Simulation summary

compound  space group  system  method  result
Pb3HfNb2O9  Cmmm, #65  (001)-plane biaxial strain: +1%, cell clamped out of plane  r2SCAN  density of states within about 0.4 eV of the Fermi level 0.310 states/eV per atom; energy relative to the unstrained cell 3.423 meV/atom; mean in-plane stress, positive in tension 4.252 GPa
ZrTa7C8  P2/m, #10  -  r2SCAN  density of states within about 0.4 eV of the Fermi level 0.301 states/eV per atom
TaSe2  Pa-3, #205  -  r2SCAN  density of states within about 0.4 eV of the Fermi level 0.941 states/eV per atom
YCoO2S  Pmm2, #25  under an applied pressure of 4.5 GPa  rev-vdW-DF2  density of states within about 0.4 eV of the Fermi level 0.484 states/eV per atom
HfMo5CN5  P3m1, #156  (11-20) plane strained biaxially by -4.5%  BLYP  density of states within about 0.4 eV of the Fermi level 0.415 states/eV per atom
EuSn3  P4/mmm, #123  -  LDA  density of states within about 0.4 eV of the Fermi level 0.437 states/eV per atom; largest spin moment on one atom 7.025 μB
AlB5N4P2  P3m1, #156  -  PBE+D3(BJ)  density of states within about 0.4 eV of the Fermi level 0.150 states/eV per atom
Cu7Al2Ga2  P-6m2  -  PBE+D3(BJ)  density of states within about 0.4 eV of the Fermi level 0.225 states/eV per atom